{"formula": "FeCo2Pt5", "sg": "Cmmm", "xc": "PET-OMat-S (machine-learned potential)", "mean atomic volume [A^3/atom]": 14.2}
{"formula": "W2CoPt4Cu", "sg": "P4/mmm", "xc": "SevenNet-0 (machine-learned potential)", "GH [GPa]": 67.89, "aggregate Young's modulus Y (VRH) [GPa]": 187.4, "elastic constant C11 [GPa]": 300.1, "elastic constant C12 [GPa]": 219.3, "elastic constant C13 [GPa]": 232.4, "elastic constant C33 [GPa]": 426.8}
{"formula": "CoIrPt4Al8 intermetallic", "sg": "C2/m", "case": "-1.6% biaxial strain in the (010) plane", "xc": "PET-OMAD-S (machine-learned potential)", "mean atomic volume [A^3/atom]": 14.5}
{"formula": "Mg2Be2ZnTe5 (magnesium beryllium zinc telluride)", "sg": "R3m", "case": "at 0.5 GPa", "xc": "HSE", "calculated electronic band gap [eV]": 0.00}
{"formula": "B5P2BiSb2", "sg": "R3m", "xc": "r²SCAN", "mean atomic volume [A^3/atom]": 16.0}
{"formula": "ordered MgTiIrIn0.5Al0.5", "sg": "P-4m2", "xc": "HSEsol", "strong-absorption onset (α = 10 μm⁻¹) [eV]": 1.875, "optical reflectance for 589 nm light [%]": 53.55, "refractive index n (λ = 589 nm)": 6.122, "k at 589 nm": 1.412, "refractive index n (λ = 193 nm)": 1.599, "k at 193 nm": 2.716}
{"formula": "Ti2SnS3Se3", "sg": "P3m1", "case": "-0.5% uniaxial strain along [1-100]", "xc": "rev-vdW-DF2", "mean atomic volume [A^3/atom]": 21.6}
{"formula": "Li3MgPd4Zn4 intermetallic", "sg": "Cm", "xc": "SevenNet-l3i5 (machine-learned potential)", "formation energy per atom [eV atom⁻¹]": -0.51}
{"formula": "Ba2LuBiO6 (barium lutetium bismuth oxide)", "sg": "Fm-3m", "xc": "HSE", "ρ_calc [g/cm3]": 8.075, "mean nearest-neighbour (NN) spacing [Å]": 2.277, "unit-cell edge length a [Å]": 8.530, "minimum nearest-neighbour distance for Bi [Å]": 2.079}
{"formula": "Sc2Bi2Sb2Se9", "sg": "Cm", "xc": "HSE06+D3(BJ)", "calculated min. direct gap [eV]": 1.437}
{"formula": "HfCdMg2", "sg": "P4/mmm", "xc": "vdW-DF", "mean atomic volume [A^3/atom]": 21.8}
{"formula": "cubic SrVO3", "sg": "Pm-3m", "xc": "LDA", "remark": "doubtful: it includes the strain energy of another functional's geometry", "formation energy per atom [eV atom⁻¹]": -3.18}